Relaxed structures from a DFT study of an ordered monolayer of the sulfonic acid C6H6O3S (R-SO3H → RSO3* + H*, R = phenyl, H* on a surface anion) on bare RuO2(110)

They can include metastable forms, forms that only their symmetry keeps from distorting, and reference structures, such as a clean host or a free molecule. Many lattices were held, and may come from another functional. Learned potentials proposed many of the starting structures, and made any amorphous part.

A slab (12 C, 12 H, 30 O, 12 Ru and 2 S atoms), relaxed in rev-vdW-DF2 with the first 12 atoms held:
68
Lattice="5.1393 -3.4846 0 3.544 5.2269 0 0 0 36" pbc="T T F"
O 2.57 -1.742 1
O 0 0 1
Ru 3.855 -2.614 2.229
O 4.937 -1.017 2.229
Ru 1.285 -0.871 2.229
O 2.367 0.725 2.229
Ru 4.342 0.871 2.229
O 6.316 1.017 2.229
Ru 1.772 2.613 2.229
O 3.747 2.759 2.229
O 2.57 -1.742 3.457
O 0 0 3.457
O 4.338 0.873 4.143
O 1.776 2.612 4.143
Ru 5.139 -3.482 5.407
Ru 2.572 -1.742 5.407
O 4.542 -1.6 5.393
Ru 5.627 0.002 5.37
O 1.971 0.141 5.405
O 6.713 1.602 5.386
Ru 3.058 1.743 5.376
O 4.144 3.345 5.399
O 6.897 -0.859 6.615
O 4.357 0.861 6.616
O 8.656 1.741 7.352
O 6.122 3.458 7.352
O 2.346 0.693 8.494
Ru 4.317 0.876 8.537
Ru 1.783 2.59 8.532
O 3.748 2.767 8.506
O 4.943 -1.006 8.614
O 6.298 0.988 8.632
Ru 7.391 2.604 8.596
Ru 4.818 4.338 8.553
O 6.081 3.486 9.841
O 3.556 5.196 9.842
O 4.12 1.057 10.606
O 1.987 2.428 10.614
H 2.66 -1.307 10.721
H 0.353 0.239 10.728
S 2.869 1.459 11.365
O 2.125 0.261 11.754
H 7.428 0.639 12.278
C 3.473 2.367 12.728
C 3.055 3.688 12.922
H 4.704 0.698 13.407
C 4.417 1.742 13.554
C 3.629 4.415 13.962
H 4.92 -3.262 14.136
C 4.989 2.495 14.576
C 4.608 3.827 14.768
O 6.34 -0.89 15.073
H 5.735 2.038 15.227
H 1.554 -0.817 15.547
O 4.013 -1.058 15.774
S 5.409 -0.905 16.211
O 5.595 0.247 17.109
H 2.8 1.541 17.137
C 5.807 -2.348 17.178
H 7.298 2.2 17.303
C 2.006 0.887 17.506
C 4.789 -3.214 17.591
C 2.321 -0.239 18.271
C 3.523 4.368 18.348
H 3.365 -0.438 18.52
H 2.726 3.687 18.652
C 4.854 4.116 18.691
H 5.109 3.226 19.272

A slab (12 C, 12 H, 30 O, 12 Ru and 2 S atoms), relaxed in rev-vdW-DF2 with the first 12 atoms held:
68
Lattice="0.9744 6.9692 0 -5.1393 3.4846 0 0 0 36" pbc="T T F"
O 0 0 1
O -2.569 1.742 1
Ru -1.285 0.871 2.229
O -0.202 2.467 2.229
Ru -3.854 2.613 2.229
O -2.772 4.21 2.229
Ru -0.797 4.356 2.229
Ru -3.367 6.098 2.229
O -1.393 6.244 2.229
O -3.962 7.986 2.229
O 0 0 3.457
O -2.569 1.742 3.457
O -0.794 4.356 4.142
O -3.369 6.102 4.142
Ru 0 0.001 5.407
Ru -2.568 1.743 5.408
O -0.598 1.885 5.389
O -3.167 3.626 5.392
Ru -2.083 5.228 5.369
O -0.995 6.83 5.399
Ru -4.651 6.971 5.373
O -3.565 8.574 5.401
O -0.81 4.367 6.613
O -3.353 6.09 6.613
O -2.55 1.761 7.352
O -5.13 3.511 7.351
O -0.205 2.466 8.52
Ru -0.765 4.361 8.529
Ru -3.376 6.129 8.532
O -3.935 8.029 8.485
Ru -1.284 0.874 8.583
Ru -3.827 2.655 8.568
O -2.745 4.248 8.626
O -1.394 6.243 8.606
O -2.568 1.769 9.844
O -5.111 3.504 9.846
O -0.534 4.232 10.615
O -3.569 6.286 10.596
H 0.862 6.602 10.741
H -1.928 8.427 10.719
S -4.454 7.248 11.371
O -3.656 8.383 11.827
H -2.014 3.27 12.257
C 0.051 2.746 12.651
C -1.332 2.646 12.837
H -3.099 5.591 13.254
C -4.176 5.468 13.392
C -1.812 1.724 13.769
H -1.915 8.59 13.926
C -4.675 4.552 14.313
C -0.917 0.925 14.488
H -3.983 3.946 14.9
O -4.115 8.185 14.947
H -0.333 7.156 15.19
O -2.532 6.899 16.299
S -3.767 7.689 16.293
H -2.274 2.116 16.886
O 0.238 3.525 16.936
C -3.441 9.164 17.235
C -3.098 2.672 17.337
H -0.398 6.029 17.667
C 0.624 6.394 17.788
C -2.857 3.867 18.01
H -1.833 4.238 18.073
C -0.095 0.614 18.462
C -3.921 4.579 18.575
H -0.921 1.186 18.888
H -3.734 5.523 19.088

A slab (12 C, 12 H, 30 O, 12 Ru and 2 S atoms), relaxed in rev-vdW-DF2 with the first 12 atoms held:
68
Lattice="5.1393 -3.4846 0 3.544 5.2269 0 0 0 36" pbc="T T F"
O 2.57 -1.742 1
O 0 0 1
Ru 3.855 -2.614 2.229
O 4.937 -1.017 2.229
Ru 1.285 -0.871 2.229
O 2.367 0.725 2.229
Ru 4.342 0.871 2.229
O 6.316 1.017 2.229
Ru 1.772 2.613 2.229
O 3.747 2.759 2.229
O 2.57 -1.742 3.457
O 0 0 3.457
O 4.34 0.875 4.143
O 1.777 2.613 4.143
Ru 5.14 -3.481 5.407
Ru 2.573 -1.74 5.408
O 4.543 -1.599 5.392
Ru 5.629 0.003 5.369
O 1.972 0.142 5.404
O 6.714 1.604 5.387
Ru 3.058 1.745 5.376
O 4.145 3.347 5.4
O 6.897 -0.859 6.615
O 4.36 0.864 6.614
O 8.659 1.745 7.352
O 6.126 3.464 7.353
O 2.347 0.699 8.495
Ru 4.318 0.877 8.531
Ru 1.789 2.598 8.535
O 3.757 2.768 8.506
O 4.949 -1.003 8.614
O 6.298 0.995 8.63
Ru 7.396 2.608 8.596
Ru 4.819 4.345 8.554
O 6.082 3.488 9.844
O 3.559 5.2 9.843
O 4.083 0.989 10.612
O 2.039 2.492 10.609
H 2.667 -1.33 10.731
H 0.373 0.251 10.723
S 2.87 1.476 11.368
O 2.022 0.355 11.778
H 5.574 1.819 12.282
C 3.525 2.379 12.714
C 4.911 2.414 12.913
H 6.689 -0.451 13.365
C 2.63 3.098 13.516
C 5.408 3.223 13.932
H 2.94 -1.954 14.118
C 3.156 3.907 14.52
C 4.535 3.978 14.717
H 7.614 0.984 15.158
H 1.399 -0.594 15.486
O 3.238 0.441 15.833
O 5.641 0.853 15.887
S 4.444 0.515 16.666
C 4.729 -1.114 17.342
H 2.63 -1.67 17.356
H 6.886 -0.869 17.389
C 3.647 -1.954 17.631
C 6.039 -1.504 17.654
O 4.266 1.401 17.828
C 1.118 0.757 18.297
C 7.424 2.049 18.269
H 2.139 0.473 18.55
H 6.573 1.409 18.5
C 3.585 5.15 18.61
H 3.761 4.189 19.1

A slab (12 C, 12 H, 42 O, 18 Ru and 2 S atoms), relaxed in rev-vdW-DF2 with the first 18 atoms held:
86
Lattice="-1.5952 8.7116 0 -6.1137 -3.4846 0 0 0 36" pbc="T T F"
O 0 0 1
O -2.569 1.742 1
O -5.139 3.484 1
O -6.316 -1.017 2.229
Ru -4.341 -0.871 2.229
O -2.367 -0.726 2.229
Ru -1.285 0.871 2.229
O -4.937 1.017 2.229
Ru -3.854 2.613 2.229
O -2.772 4.21 2.229
Ru -6.424 4.356 2.229
Ru -0.797 4.356 2.229
O -5.341 5.952 2.229
Ru -3.367 6.098 2.229
O -1.393 6.244 2.229
O 0 0 3.457
O -2.569 1.742 3.457
O -5.139 3.484 3.457
O -4.333 -0.864 4.142
O -6.906 0.884 4.143
O -3.363 6.102 4.141
Ru -6.11 -3.476 5.406
O -1.966 -0.136 5.392
Ru -5.621 0.006 5.366
O -4.533 1.608 5.4
Ru -2.561 1.748 5.403
O -0.591 1.892 5.376
O -7.106 3.352 5.399
Ru -5.135 3.493 5.4
O -3.164 3.63 5.388
Ru -2.083 5.236 5.374
O -5.737 5.376 5.387
Ru -4.642 6.972 5.372
O -4.327 -0.878 6.605
O -0.806 4.365 6.604
O -3.364 6.105 6.634
O -6.105 -3.464 7.344
O -2.537 1.77 7.334
O -5.118 3.532 7.347
O -6.307 -1.01 8.537
Ru -4.335 -0.827 8.516
Ru -6.856 0.894 8.514
O -4.897 1.056 8.46
O -2.363 -0.7 8.58
Ru -1.28 0.884 8.592
Ru -3.832 2.67 8.589
O -2.71 4.249 8.62
Ru -6.394 4.376 8.606
O -5.328 6.009 8.619
Ru -3.35 6.122 8.578
O -1.378 6.248 8.571
O -5.122 3.498 9.673
O -2.589 1.766 9.885
O -7.694 5.224 9.889
O -4.473 -0.579 10.605
O -6.531 0.861 10.606
O -3.307 6.225 10.594
H -5.817 -3.001 10.702
H -2.274 2.245 10.69
S -5.735 -0.183 11.333
O -0.411 2.129 11.694
O -3.12 4.06 11.786
S -3.725 5.382 11.795
O -5.167 5.43 12.001
H -1.721 -0.482 12.12
H -5.674 2.614 12.121
C -5.175 0.613 12.797
C -5.265 1.999 12.924
C -2.919 7.725 13.004
C -2.961 6.331 13.095
H -4.548 -1.284 13.642
C -4.63 -0.205 13.796
H -0.71 0.832 13.973
C -0.76 -0.256 14.051
C -4.81 2.58 14.109
H -4.888 3.663 14.225
H -2.467 4.565 14.236
C -2.456 5.657 14.21
C -4.173 0.399 14.964
C -4.269 1.787 15.121
C -1.86 7.795 15.179
C -1.913 6.401 15.259
H -3.726 -0.216 15.748
H -3.912 2.253 16.043
H -7.53 4.887 15.995
H -1.503 5.885 16.131

A slab (12 C, 12 H, 42 O, 18 Ru and 2 S atoms), relaxed in rev-vdW-DF2 with the first 18 atoms held:
86
Lattice="7.7089 -5.2269 0 3.544 5.2269 0 0 0 36" pbc="T T F"
O 5.139 -3.485 1
O 2.57 -1.742 1
O 0 0 1
Ru 6.424 -4.356 2.229
O 7.507 -2.76 2.229
Ru 3.855 -2.614 2.229
O 4.937 -1.017 2.229
Ru 1.285 -0.871 2.229
Ru 6.911 -0.871 2.229
O 8.886 -0.725 2.229
O 2.367 0.725 2.229
Ru 4.342 0.871 2.229
O 6.316 1.017 2.229
Ru 1.772 2.613 2.229
O 3.747 2.759 2.229
O 5.139 -3.485 3.457
O 2.57 -1.742 3.457
O 0 0 3.457
O 6.92 -0.869 4.143
O 4.342 0.879 4.143
O 1.775 2.618 4.144
Ru 5.142 -3.479 5.403
O 7.113 -3.339 5.39
Ru 2.575 -1.738 5.403
Ru 8.204 -1.742 5.377
O 4.545 -1.595 5.38
O 9.285 -0.136 5.397
Ru 0.003 0.005 5.402
Ru 5.63 0.003 5.365
O 1.974 0.145 5.39
O 6.715 1.604 5.391
Ru 3.054 1.75 5.376
O 4.147 3.349 5.399
O 9.482 -2.608 6.637
O 6.921 -0.878 6.61
O 4.336 0.877 6.603
O 5.159 -3.466 7.337
O 2.582 -1.718 7.337
O 7.713 -5.208 7.353
O 4.937 -1.025 8.537
Ru 6.903 -0.826 8.523
Ru 4.388 0.872 8.509
O 6.347 1.065 8.49
Ru 6.444 -4.339 8.612
O 7.525 -2.707 8.627
Ru 3.868 -2.598 8.585
Ru 1.286 -0.848 8.601
O 8.877 -0.725 8.59
O 2.409 0.753 8.603
Ru 1.787 2.625 8.587
O 3.759 2.746 8.571
O 0 0 9.669
O 2.556 -1.733 9.89
O 8.686 1.734 9.896
O 6.757 -0.559 10.611
O 4.636 0.792 10.6
O 1.903 2.678 10.61
H 5.413 -3.002 10.71
H 2.894 -1.229 10.67
S 5.49 -0.196 11.343
O 4.751 -1.387 11.74
O 1.887 0.515 11.829
S 1.366 1.873 11.791
O 7.629 -3.217 11.914
H 9.933 -0.568 12.08
H 5.165 2.564 12.138
C 6.037 0.685 12.765
C 5.755 2.046 12.895
C 10.095 -1.093 13.024
C 2.109 2.77 13.141
H 6.989 -1.088 13.57
C 6.78 -0.024 13.714
H 7.272 -4.571 14.036
C 6.253 2.721 14.009
H 2.515 -1.436 14.106
C 10.604 -0.411 14.132
C 2.346 2.079 14.334
H 2.148 1.006 14.386
C 7.262 0.669 14.823
C 7.004 2.037 14.965
C 3.124 4.14 15.332
C 2.854 2.772 15.432
H 7.86 0.14 15.568
H 7.401 2.575 15.829
H 3.526 4.681 16.193
H 3.053 2.238 16.364

A slab (12 C, 12 H, 42 O, 18 Ru and 2 S atoms), relaxed in rev-vdW-DF2 with the first 18 atoms held:
86
Lattice="-1.5952 8.7116 0 -6.1137 -3.4846 0 0 0 36" pbc="T T F"
O 0 0 1
O -2.569 1.742 1
O -5.139 3.484 1
O -6.316 -1.017 2.229
Ru -4.341 -0.871 2.229
O -2.367 -0.726 2.229
Ru -1.285 0.871 2.229
O -4.937 1.017 2.229
Ru -3.854 2.613 2.229
O -2.772 4.21 2.229
Ru -6.424 4.356 2.229
Ru -0.797 4.356 2.229
O -5.341 5.952 2.229
Ru -3.367 6.098 2.229
O -1.393 6.244 2.229
O 0 0 3.457
O -2.569 1.742 3.457
O -5.139 3.484 3.457
O -4.336 -0.862 4.142
O -6.905 0.881 4.142
O -3.36 6.1 4.144
Ru -6.111 -3.475 5.404
Ru -3.053 -1.739 5.367
O -1.967 -0.137 5.393
Ru -5.625 0.009 5.371
O -4.532 1.607 5.4
Ru -2.561 1.748 5.406
O -0.593 1.892 5.376
O -7.107 3.352 5.4
Ru -5.136 3.49 5.399
O -3.164 3.629 5.389
Ru -2.074 5.228 5.375
O -5.737 5.374 5.384
O -4.353 -0.864 6.605
O -6.907 0.869 6.63
O -3.356 6.089 6.609
O -6.096 -3.443 7.338
O -2.531 1.781 7.342
O -5.136 3.495 7.345
Ru -4.285 -0.852 8.516
O -2.316 -0.684 8.472
O -5.337 5.968 8.531
Ru -3.372 6.129 8.521
O -6.266 -0.988 8.633
Ru -6.887 0.894 8.568
Ru -1.249 0.908 8.594
O -4.913 1.015 8.56
Ru -3.854 2.648 8.59
O -2.743 4.251 8.612
Ru -6.411 4.353 8.6
O -1.41 6.258 8.572
O -5.136 3.491 9.683
O -2.604 1.742 9.85
O -7.684 5.23 9.903
O -3.928 -0.873 10.575
O -6.811 1.074 10.609
O -3.547 6.291 10.615
H -5.706 -2.999 10.679
H -2.501 2.154 10.758
S -4.764 6.788 11.35
S -1.039 3.721 11.824
O -5.641 5.727 11.81
O -6.348 -0.971 11.926
H -5.316 2.495 11.915
O -2.481 3.455 11.915
H -2.055 7.486 12.12
C -2.526 -1.027 12.726
C -2.749 7.906 12.849
C -5.734 2.335 12.911
C -6.695 1.344 13.133
H -4.521 -0.696 13.496
C -3.454 -0.511 13.638
H -4.595 3.92 13.801
C -0.7 -0.025 13.914
C -5.335 3.137 13.981
H -7.341 5.404 14.003
C -1.149 4.625 14.395
H -1.907 3.85 14.533
C -2.98 0.26 14.698
C -1.609 0.504 14.831
C -5.89 2.944 15.248
H -3.691 0.686 15.41
C -6.853 1.95 15.454
H -1.246 1.123 15.657
H -5.581 3.581 16.081
H -1.183 5.297 16.443

A slab (6 C, 6 H, 27 O, 12 Ru and 1 S atoms), relaxed in rev-vdW-DF2 with the first 12 atoms held:
52
Lattice="0.9744 6.9692 0 -5.1393 3.4846 0 0 0 36" pbc="T T F"
O 0 0 1
O -2.569 1.742 1
Ru -1.285 0.871 2.229
O -0.202 2.467 2.229
Ru -3.854 2.613 2.229
O -2.772 4.21 2.229
Ru -0.797 4.356 2.229
Ru -3.367 6.098 2.229
O -1.393 6.244 2.229
O -3.962 7.986 2.229
O 0 0 3.457
O -2.569 1.742 3.457
O -0.796 4.35 4.139
O -3.372 6.097 4.139
O -0.601 1.879 5.396
Ru 0.487 3.482 5.367
O -3.169 3.622 5.393
Ru -2.083 5.225 5.36
O -0.998 6.827 5.388
Ru 0.973 6.966 5.405
O -3.565 8.568 5.389
Ru -1.596 8.709 5.404
O -0.811 4.369 6.603
O -3.351 6.087 6.606
O -1.601 8.704 7.339
O 0.971 6.955 7.361
O -0.222 2.466 8.485
Ru -0.782 4.351 8.511
Ru -3.391 6.096 8.518
O -3.955 7.978 8.516
Ru -3.85 2.622 8.622
O -2.747 4.22 8.611
O -1.424 6.224 8.626
Ru -0.317 7.823 8.616
O 0.968 6.96 9.691
O -1.615 8.667 9.969
O -0.542 4.236 10.616
O -3.706 6.126 10.6
H -2.209 2.174 10.741
S 0.372 3.339 11.408
H 0.158 6.185 12.017
O -0.4 2.401 12.2
C -3.828 7.892 12.456
C -4.146 9.244 12.575
H -2.486 6.271 12.979
C -2.73 7.327 13.119
C -4.312 3.082 13.382
H -4.539 4.147 13.454
C -1.938 8.144 13.919
C -3.215 2.535 14.047
H -1.065 7.724 14.423
H -2.572 3.175 14.656

A slab (6 C, 6 H, 27 O, 12 Ru and 1 S atoms), relaxed in rev-vdW-DF2 with the first 12 atoms held:
52
Lattice="5.1393 -3.4846 0 3.544 5.2269 0 0 0 36" pbc="T T F"
O 2.57 -1.742 1
O 0 0 1
Ru 3.855 -2.614 2.229
O 4.937 -1.017 2.229
Ru 1.285 -0.871 2.229
O 2.367 0.725 2.229
Ru 4.342 0.871 2.229
O 6.316 1.017 2.229
Ru 1.772 2.613 2.229
O 3.747 2.759 2.229
O 2.57 -1.742 3.457
O 0 0 3.457
O 4.342 0.877 4.139
O 1.778 2.614 4.142
Ru 5.139 -3.48 5.407
Ru 2.573 -1.739 5.404
O 4.542 -1.597 5.382
Ru 5.63 0.002 5.362
O 1.972 0.143 5.395
O 6.713 1.605 5.389
Ru 3.058 1.745 5.37
O 4.146 3.348 5.402
O 6.899 -0.858 6.612
O 4.359 0.86 6.602
O 2.591 -1.732 7.338
O 5.128 -3.454 7.364
O 2.392 0.722 8.522
Ru 4.354 0.901 8.508
Ru 1.806 2.613 8.53
O 3.767 2.779 8.488
Ru 3.866 -2.589 8.638
O 4.965 -0.969 8.632
Ru 1.284 -0.851 8.598
O 6.319 1.009 8.612
O 0.007 0.001 9.7
O 6.077 3.488 9.945
O 4.237 1.145 10.6
O 2.056 2.416 10.646
H 2.732 -1.194 10.746
S 2.991 1.495 11.372
O 2.359 0.289 11.884
H 7.899 0.831 11.99
C 3.57 2.456 12.737
C 3.307 3.825 12.796
H 4.496 0.724 13.646
C 4.307 1.796 13.727
H 5.202 -3.09 13.941
C 3.788 4.547 13.89
C 4.786 2.536 14.804
C 4.523 3.908 14.887
H 5.366 2.04 15.584
H 1.359 -0.744 15.734

A slab (6 C, 6 H, 27 O, 12 Ru and 1 S atoms), relaxed in rev-vdW-DF2 with the first 12 atoms held:
52
Lattice="0.9744 6.9692 0 -5.1393 3.4846 0 0 0 36" pbc="T T F"
O 0 0 1
O -2.569 1.742 1
Ru -1.285 0.871 2.229
O -0.202 2.467 2.229
Ru -3.854 2.613 2.229
O -2.772 4.21 2.229
Ru -0.797 4.356 2.229
Ru -3.367 6.098 2.229
O -1.393 6.244 2.229
O -3.962 7.986 2.229
O 0 0 3.457
O -2.569 1.742 3.457
O -0.797 4.349 4.14
O -3.373 6.095 4.14
O -0.601 1.878 5.397
Ru 0.485 3.481 5.369
O -3.171 3.62 5.397
Ru -2.084 5.223 5.362
O -0.997 6.824 5.386
Ru 0.972 6.965 5.402
O -3.57 8.568 5.386
Ru -1.599 8.706 5.405
O -0.816 4.361 6.611
O -3.348 6.092 6.604
O 0.966 6.952 7.337
O -1.613 8.688 7.358
O -0.209 2.444 8.483
Ru -0.792 4.329 8.525
Ru -3.387 6.095 8.513
O -3.975 7.977 8.526
O -2.769 4.22 8.605
O -1.411 6.202 8.634
Ru -0.331 7.817 8.612
Ru -2.877 9.578 8.617
O -1.608 8.69 9.69
O 0.952 6.943 9.959
O -0.562 4.148 10.643
O -3.658 6.129 10.595
H -4.809 4.041 10.668
S 0.374 3.27 11.418
O -0.312 2.242 12.173
H -0.052 6.037 12.215
C -3.888 7.826 12.517
C -4.317 9.134 12.74
H -2.432 6.279 12.939
C -2.751 7.303 13.146
C -3.578 9.94 13.61
H -4.857 4.007 13.763
C -2.028 8.119 14.01
C -3.413 2.467 14.239
H -1.13 7.731 14.494
H -2.83 3.108 14.903
